{"formula": "NbZr₅N₆", "sg": "C2/m", "xc": "DFT (r2SCAN)", "density of states within about 0.4 eV of the Fermi level [states/eV per atom]": 0.344}